* orthorhombic Na2Li3CoO4 in Pnnm: r2SCAN+U mean Bader charge (Na) 0.86 e, mean Bader charge (Li) 0.88 e, mean Bader charge (Co) 1.49 e, mean Bader charge (O) -1.46 e
* orthorhombic ZrNb5 in Cmmm: DFT-r2SCAN absorption of a small sphere in water (400 to 700 nm) 15 μm²/μm³, absorption of a small sphere in water (700 to 1350 nm) 3.4 μm²/μm³
* RbBaPdF6 in Imma: DFT-r2SCAN electrons per atom (filled shells, F 2p) 5.7, band centre from the valence band top (filled shells, F 2p) -3.36 eV
* orthorhombic Sc3Mn2Ga9 in Immm: DFT-r2SCAN magnetic moment 0.00 μB/atom
* triclinic C34H32N4O8Zn2 in P-1: r2SCAN+rVV10 formation energy -0.26 eV/atom
* triclinic Li6Np2O7 in P-1: r2SCAN+U nearest neighbours (Li–O) 1.88 Å, nearest neighbours (Np–O) 2.16 Å
* trigonal BiScIrO6 in P-31c: DFT-r2SCAN formation energy -1.73 eV/atom
* trigonal Ti3SeBr7 in P3: r2SCAN+U+rVV10 shifted to the HSE06 gap refractive index at 589 nm (across c) 2.55, refractive index at 589 nm (along c) 2.26